Simulation summary

At the LAK on r2SCAN geometries level, an O atom (bonded to 1 In and 2 Ga; 3.00 Å from the defect) at an O vacancy holding two H (charge +2; as one H on metal and a hydroxyl; the missing O was bonded to 2 In, 1 Ga and 1 Zn; nearest metals Ga at 1.7 Å, Zn at 2.2 Å, In at 2.3 Å, In at 2.3 Å and In at 3.7 Å) in amorphous InGaZnO4 (cooled at 270 K/ps) (remark: such values missed their lab check; a learned potential made the glass) shows a quadrupole coupling C_Q of ¹⁷O of 3.62 MHz.
At the HSE06 on r2SCAN geometries level, an O atom (bonded to 2 In and 1 Zn; 3.90 Å from the defect) at an O vacancy (charge 0; the missing O was bonded to 2 In, 1 Ga and 1 Zn; nearest metals Ga at 1.7 Å, In at 2.0 Å, In at 2.2 Å, Zn at 2.2 Å and Zn at 3.1 Å) in amorphous oxide with a metal composition of In:Ga:Zn = 2:1:1 (remark: such values missed their lab check; a learned potential made the glass; it may ionize in a larger cell) shows a quadrupole coupling C_Q of ¹⁷O of 5.60 MHz.
At the LAK on r2SCAN geometries level, an O atom (bonded to 1 In and 2 Ga; 1.82 Å from the defect) at interstitial H (charge -1; as a hydroxyl; nearest metals Zn at 2.3 Å, Ga at 2.5 Å, Zn at 2.6 Å, In at 2.8 Å and Zn at 2.9 Å) in amorphous In-Ga-Zn oxide (In:Ga:Zn = 4:2:3) (remark: such values missed their lab check; a learned potential made the glass; it may ionize in a larger cell; metals trap two of the electrons, and in HSE06 such forms are almost never as stable as charge +1; includes a lasting rearrangement of the glass) shows a quadrupole coupling C_Q of ¹⁷O of 4.52 MHz.
According to LAK on r2SCAN geometries, an O atom (bonded to 1 In and 2 Ga at 1.81 to 2.15 Å) in amorphous In-Ga oxide (In:Ga = 1:2) (defect-free, quenched sample 1) (remark: such values missed their lab check; a learned potential made the glass) has a quadrupole coupling C_Q of ¹⁷O of 5.03 MHz.
At the r2SCAN level, an O atom (bonded to 1 In and 3 Zn; 3.11 Å from the defect) at an O vacancy holding one H (charge -1; as H on metal; the missing O was bonded to 4 Zn; nearest metals Zn at 1.9 Å, Zn at 2.1 Å, Zn at 2.1 Å, Zn at 2.8 Å and Zn at 3.0 Å) in amorphous In-Ga-Zn oxide (In:Ga:Zn = 1:1:4) (remark: such values missed their lab check; a learned potential made the glass; it may ionize in a larger cell; metals trap two of the electrons, and in HSE06 such forms are almost never as stable as charge +1; the sign means little, as η is near 1) shows a quadrupole coupling C_Q of ¹⁷O of 1.89 MHz and a field-gradient asymmetry η of 0.94.
At the LAK on r2SCAN geometries level, an O atom (bonded to 1 In, 1 Ga and 1 Zn; 3.18 Å from the defect) at interstitial H (charge +1; as a hydroxyl; nearest metals Ga at 2.5 Å, Zn at 2.6 Å, In at 2.8 Å, In at 2.8 Å and In at 3.0 Å) in amorphous oxide with a metal composition of In:Ga:Zn = 2:2:1 (remark: such values missed their lab check; a learned potential made the glass) shows a quadrupole coupling C_Q of ¹⁷O of 4.18 MHz.
According to r2SCAN with semicore states, an O atom (bonded to 3 In and 1 Zn at 1.91 to 2.21 Å) in amorphous In-Zn-O with In:Zn = 2:1 (pristine, quenched model 2) (remark: such values missed their lab check; a learned potential made the glass) has a quadrupole coupling C_Q of ¹⁷O of 3.31 MHz.
According to HSE06 on r2SCAN geometries, an O atom (bonded to 1 In and 3 Zn; 3.24 Å from the defect) at an O vacancy holding one H (charge +1; as H on metal; the missing O was bonded to 2 In and 2 Zn; nearest metals Zn at 1.8 Å, Zn at 2.3 Å, In at 2.5 Å, In at 2.6 Å and Zn at 2.8 Å) in amorphous In-Zn oxide (In:Zn = 1:3) (remark: such values missed their lab check; a learned potential made the glass) has a quadrupole coupling C_Q of ¹⁷O of -1.91 MHz.
According to r2SCAN, an O atom (bonded to 2 In, 1 Ga and 1 Zn at 1.79 to 2.29 Å) in amorphous In-Ga-Zn oxide (In:Ga:Zn = 3:1:2) (defect-free, quenched sample 4) (remark: such values missed their lab check; a learned potential made the glass) has a quadrupole coupling C_Q of ¹⁷O of -3.39 MHz and a field-gradient asymmetry η of 0.52.